DFT results

Crystal & Symmetry & Method & Refractive index at 589 nm (along b) & Refractive index at 589 nm (at 7° from c) & Refractive index at 589 nm (nearly perpendicular to the bc plane) \\
\hline
C14H18O8 & P21 & r2SCAN+rVV10 shifted to the HSE06 gap & 1.57 & 1.60 & 1.64 \\